DFT results

Compound; System; Functional; Result
second intermediate in the aqueous oxidation of the Ge-Ge bond of Ge(OH)2-Ge on an edge of a ten-atom cage cut from germanium and capped with H, as on a (100) face (a cluster model of germanium) by peracetic acid; "3 further explicit waters, etchant at 1 mol/L, multistep oxidation; at this point: adduct"; B3LYP-D4/C-PCM; d(Ge–Ge) for the bond to the leaving group 2.460 Å
first transition state in the aqueous cleavage of the Ge-Ge bond of GeH2(GeH3)-GeH3 (a cluster model of germanium) by OH⁻; "no further explicit waters, etchant at 1 mol/L, associative path; at this point: Ge-O forms"; B3LYP-D4/C-PCM; "d(Ge–Ge) for the bond to the leaving group 2.439 Å; magnitude of the imaginary wavenumber 33 cm-1; internuclear distance of the nascent Ge–O bond 2.217 Å; angle between the incoming and leaving groups at the reaction center 82 deg"
first transition state in the aqueous cleavage of the Ge-Ge bond of Ge(GeH3)(OH)2-GeH3 (a cluster model of germanium) by HF; "4 further explicit waters, etchant at 1 mol/L, associative path; at this point: Ge-F forms and 2 H transfers"; B3LYP-D4/C-PCM; "d(Ge–Ge) for the bond to the leaving group 2.441 Å; magnitude of the imaginary wavenumber 716 cm-1; internuclear distance of the nascent Ge–F bond 2.509 Å; angle between the incoming and leaving groups at the reaction center 80 deg"
third transition state in the aqueous cleavage of the Ge-Ge bond of Ge(OH)-Ge at a corner of a ten-atom cage cut from germanium and capped with H, as on a (111) face (a cluster model of germanium) by HF; "3 further explicit waters, etchant at 1 mol/L, associative path; at this point: H transfer"; B3LYP-D4/C-PCM; "d(Ge–Ge) for the bond to the leaving group 4.211 Å; magnitude of the imaginary wavenumber 600 cm-1"